Compound, Space group, System, Theory, Result
Ca2CrSbO6, P21/c, at 600 K, r2SCAN+U, "single-grain lattice thermal conductivity κ_l (a axis, 100 nm grain) 3.2 W/mK; b-axis lattice thermal conductivity of a single 100 nm grain 3.2 W/mK; intragrain lattice thermal conductivity along c for a grain size of 100 nm 3.3 W/mK"
AsP₃, Cm, conduction-band electrons, HSE06 + SOC, thermoelectric power (TEP) at 300 K with doping of 1e+18 per cubic centimetre -490 μV K⁻¹; thermoelectric power (TEP) at 300 K with doping of 1e+19 per cubic centimetre -297 μV K⁻¹; thermoelectric power (TEP) at 300 K with doping of 1e+20 per cubic centimetre -133 μV K⁻¹; thermoelectric power (TEP) at 300 K with doping of 1e+21 per cubic centimetre -41 μV K⁻¹
cascandite (CaScSi₃O₈(OH)), -, -, r2SCAN, wavenumber of the highest-lying longitudinal polar phonon 2982 cm⁻¹
CuSbAs2, I-42d, -, r2SCAN+rVV10, mean on-site force constant Φ_ii of Cu 100 N/m; mean on-site force constant Φ_ii of Sb 154 N/m; mean on-site force constant Φ_ii of As 135 N/m
stibivanite-2M (VSb₂O₅), -, -, r2SCAN+U, heat of formation -1.87 eV atom⁻¹
Sr4Ti3Nb2O15, R-3m, -, r2SCAN, hull distance 31 meV atom⁻¹; crystal binding energy relative to isolated atoms 6.50 eV atom⁻¹; ρ 5.04 g/cm^3
SnO, Pca21, -, r2SCAN+rVV10 and r2SCAN, frequency of the strongest IR mode 441 cm⁻¹; IR intensity of the most intense mode 459 km/mol; infrared intensity sum 1716 km/mol; wavenumber of the highest-lying longitudinal polar phonon 607 cm⁻¹
Er₂SiO₄Se, Pbcm, -, r2SCAN, Er phonon band center 122 cm⁻¹; Si phonon band center 591 cm⁻¹; O phonon band center 495 cm⁻¹; Se phonon band center 144 cm⁻¹